{"formula": "VHfO4 (100) surface", "sg": "Pmmm", "case": "film thickness 7.7 Å", "xc": "LDA", "E_vac − E_F [eV]": 4.23}
{"formula": "Hf4SeS", "sg": "P-6m2", "case": "neutral O_i, 24-atom simulation cell", "xc": "r2SCAN", "largest host-atom relaxation distance [angstrom]": 0.083}
{"formula": "In6AuAg2Ni3Pd3", "sg": "R3", "xc": "LDA", "electronic density of states near the Fermi level (within about 0.4 eV) [states/eV per atom]": 0.492}
{"formula": "Nb2Ti4CN5 (100) surface", "sg": "C2/m", "case": "film thickness 13.6 Å", "xc": "HSE06", "computed band gap E_g [eV]": 0.00}
{"formula": "GaNiSc2", "sg": "P4/mmm", "case": "neutral V_Ga, 32-atom simulation cell", "xc": "PBEsol", "electronic density of states near the Fermi level (within about 0.4 eV) [states/eV per atom]": 0.681}
{"formula": "Cr2Mg2O7 (110) surface", "sg": "C2/m", "case": "film thickness 14.8 Å", "xc": "HSE06", "ionization potential [eV]": 5.59}
{"formula": "MoZr3C2N2 (010) surface", "sg": "Cm", "case": "film thickness 6.4 Å", "xc": "r2SCAN", "E_surf [J/m²]": 2.75}
{"formula": "Zn2HgSSe2 (100) surface", "sg": "I-4m2", "case": "film thickness 4.0 Å", "xc": "TASK", "conduction band minimum below the vacuum level [eV]": 2.93}
{"formula": "MgH4O2At2", "sg": "C2/m", "case": "N substituting for O, 1 in 8", "xc": "r2SCAN", "total spin magnetic moment of the cell [μ_B]": 0.998, "largest local spin magnetic moment μ_spin [μ_B]": 0.586}
{"formula": "FeMnSi2", "sg": "Fm-3m", "case": "In_Si, 1/16 substitution", "xc": "LDA", "remark": "doubtful", "total spin magnetic moment of the cell [μ_B]": 0.003, "largest local spin magnetic moment μ_spin [μ_B]": 0.001}
{"formula": "Al2Cu2NiRhHf2", "sg": "P-4m2", "case": "Ru_Rh, 1/4 substitution", "xc": "PBEsol", "electronic density of states near the Fermi level (within about 0.4 eV) [states/eV per atom]": 0.527}
{"formula": "GaAgAuSc (110) surface", "sg": "F-43m", "case": "film thickness 4.6 Å", "xc": "HSE06", "electronic density of states near the Fermi level (within about 0.2 eV) [states/eV per atom]": 0.361}
{"formula": "Ca3Cu4Ga4", "sg": "I-43m", "case": "Pt substituting for Cu, 1 in 16", "xc": "HSE06", "substitution energy [eV]": -1.74}
{"formula": "LaZn2GaGe", "sg": "Imm2", "xc": "BLYP", "remark": "doubtful: it includes the strain energy of another functional's geometry", "E_form [eV atom⁻¹]": -0.37}
{"formula": "LuSeO3Cl (010) surface", "sg": "Pnma", "case": "film thickness 6.8 Å", "xc": "r2SCAN", "ionization potential [eV]": 7.57}
{"formula": "AlPdZr2", "sg": "P4/mmm", "xc": "r2SCAN+rVV10", "electronic density of states near the Fermi level (within about 0.4 eV) [states/eV per atom]": 0.708}
{"formula": "Ir2Nb (101) surface", "sg": "I41/amd", "case": "film thickness 7.7 Å", "xc": "LDA", "remark": "doubtful: it includes the strain energy of another functional's geometry", "E_surf [J/m²]": 3.80}
{"formula": "Sc2Se3 (010) surface", "sg": "P21/m", "case": "film thickness 7.6 Å", "xc": "PBEsol", "conduction band minimum below the vacuum level [eV]": 4.49}
{"formula": "BiNiTe (100) surface", "sg": "Pmn21", "case": "film thickness 11.9 Å", "xc": "HSEsol", "E_vac − E_F [eV]": 4.74}
{"formula": "HgAgNb3", "sg": "Fmm2", "xc": "HISS", "volume [Å³ per atom]": 18.2}
{"formula": "Ba2NiOsO6", "sg": "Fm-3m", "case": "S substituting for O, 1 in 24", "xc": "HSE06", "spin polarisation in the vicinity of the Fermi level [%]": 99.52, "total spin magnetic moment of the cell [μ_B]": 16, "largest local spin magnetic moment μ_spin [μ_B]": 1.783}
{"formula": "TiTa2Ba3O9", "sg": "P-3m1", "xc": "HSE06", "E_form [eV atom⁻¹]": -3.06}
{"formula": "MnFe3Si8", "sg": "P4/mmm", "case": "As substituting for Si (site 1 of 4), 12.5% As", "xc": "PBEsol", "electronic density of states near the Fermi level (within about 0.4 eV) [states/eV per atom]": 0.433, "spin polarisation in the vicinity of the Fermi level [%]": 10.09, "total spin magnetic moment of the cell [μ_B]": 0.385, "largest local spin magnetic moment μ_spin [μ_B]": 0.357}
{"formula": "CuPdLa2Ge2 (11-20) surface", "sg": "P-6m2", "case": "film thickness 8.6 Å", "xc": "optB88-vdW", "remark": "doubtful: it includes the strain energy of another functional's geometry", "E_surf [J/m²]": 1.39}